r²SCAN+rVV10 predicts that the CaF$_2$(110)/ZnSiN$_2$(010) interface has a separation work of 1.11 J m-2, a shortest nearest-neighbor distance across the interface of 1.66 Å and an interfacial dipole shift of -2.14 eV.
r²SCAN+rVV10 gives the Ta(110)/BaGeO$_3$(001) interface, coincidence cell 2 (remark: this method failed a lab check: work of separation) a separation work of 1.08 J m-2.
r²SCAN+rVV10 predicts that the BaO(100)/BaZnF$_4$(010) interface has a separation work of 0.480 J m-2, a shortest nearest-neighbor distance across the interface of 2.54 Å and an interfacial dipole shift of -0.671 eV.
r²SCAN+rVV10 predicts that Pm-3m PrHg(110) on Im-3m Mo(110) has a separation work of 2.95 J m-2, a shortest nearest-neighbor distance across the interface of 2.79 Å and a ΔΦ (film relative to the substrate) of -1.29 eV.
r²SCAN+rVV10 predicts that the FeNi(001)/Ba$_2$HfS$_4$(001) interface (remark: this method failed a lab check: work of separation) has a separation work of 1.54 J m-2.
r²SCAN+rVV10 gives the interface between Ni(111) and scheelite-type LiYF$_4$(112) (remark: this method failed a lab check: a work of adhesion's change between two substrates) an ideal work of separation (W$_{sep}$) of 0.600 J m-2, a W$_{adh}$ (upper limit 2 × metal surface energy) of 0.596 J m-2 and an equilibrium contact angle of 139 degrees.
r²SCAN+rVV10 predicts that the HoHg(110)/TiSi(110) interface has a separation work of 2.40 J m-2, a shortest nearest-neighbor distance across the interface of 2.60 Å and a ΔΦ (film relative to the substrate) of -0.412 eV.
r²SCAN+rVV10 predicts that the Sn(110)/ZrSiS(001) interface has a separation work of 0.414 J m-2, a shortest nearest-neighbor distance across the interface of 2.88 Å and a ΔΦ (film relative to the substrate) of -0.300 eV.
r²SCAN+rVV10 gives R-3m LiPb(11-20) on Fm-3m TiN(100) a separation work of 0.924 J m-2, a shortest nearest-neighbor distance across the interface of 2.13 Å and a ΔΦ (film relative to the substrate) of 1.05 eV.
r²SCAN+rVV10 gives the ThSe$_2$(001)/In$_4$Te$_3$(100) interface a separation work of 0.779 J m-2, a shortest nearest-neighbor distance across the interface of 2.64 Å and an interfacial dipole shift of 0.642 eV.
r²SCAN+rVV10 predicts that the BeO(11$\bar{2}$0)/Bi$_{12}$SiO$_{20}$(100) interface has a separation work of 1.01 J m-2, a shortest nearest-neighbor distance across the interface of 1.64 Å and an interfacial dipole shift of 1.83 eV.
r²SCAN+rVV10 predicts that the PtIn$_2$(110)/Cu$_2$SiS$_3$(010) interface (remark: this method failed a lab check: work of separation) has a separation work of 0.945 J m-2.
r²SCAN+rVV10 predicts that the bcc W(110)/AlSb(110) interface (remark: this method failed a lab check: work of separation) has a separation work of 2.49 J m-2.
r²SCAN+rVV10 predicts that the MnAs(10$\bar{1}$1)/GeSb$_2$Te$_4$(0001) interface (remark: this method failed a lab check: work of separation) has a separation work of 0.825 J m-2.
r²SCAN+rVV10 gives the Zn$_3$P$_2$(100)/K$_2$SiF$_6$(110) interface a separation work of 0.341 J m-2, a shortest nearest-neighbor distance across the interface of 2.24 Å and an interfacial dipole shift of 1.17 eV.
r²SCAN+rVV10 predicts that the Na$_2$PtO$_2$(001)/Ge(110) interface has a separation work of 0.502 J m-2, a shortest nearest-neighbor distance across the interface of 3.01 Å and an interfacial dipole shift of -1.83 eV.